Computed values

Crystal	System	Method	Remark	E_rel (reference: polar structure) [meV per 8-atom cell]
NbOI2-structured monolayer NbOCl2	in a form with no polar shift, on its own relaxed lattice	LDA	not checked against measurements	1.65
NbOI2-structured monolayer NbOBr2	in a form with no polar shift, on the polar form's lattice	r²SCAN	not checked against measurements	48.17